{"compound": "Pt2SSe2Te", "space_group": "No. 6", "method": "HSEsol", "density of states within about 0.4 eV of the Fermi level [states/eV per atom]": 0.170}
{"compound": "HfZrB4(11-20) surface", "space_group": "No. 191", "system": "4.7 Å film", "method": "BEEF-vdW", "remark": "doubtful: it includes the strain energy of another functional's geometry", "surface energy [J/m2]": 3.55}
{"compound": "Lu3Ni2PdPb3", "space_group": "No. 189", "method": "MS-PBEl", "calculated band gap [eV]": 0.00}
{"compound": "Y2PdGa7", "space_group": "No. 99", "system": "neutral interstitial hydrogen atom (H_i), 30-atom cell", "method": "r2SCAN", "density of states within about 0.4 eV of the Fermi level [states/eV per atom]": 0.264}
{"compound": "La2Pt3HfGe4", "space_group": "No. 115", "method": "r²SCAN+SOC", "energy of formation [eV/atom]": -1.01}
{"compound": "NaAcPo2(11-20) surface", "space_group": "No. 166", "system": "12.0 Å film", "method": "HSE06", "calculated band gap [eV]": 1.67}
{"compound": "Mg3Pt2Au", "space_group": "P4/mmm", "system": "neutral Mg-on-Au antisite, 54-atom cell", "method": "rev-vdW-DF2", "density of states within about 0.4 eV of the Fermi level [states/eV per atom]": 0.258}
{"compound": "Ca4Mg", "space_group": "Cc", "system": "neutral Mg vacancy, 30-atom cell, Ca-rich", "method": "r2SCAN", "defect formation energy [eV]": 0.60}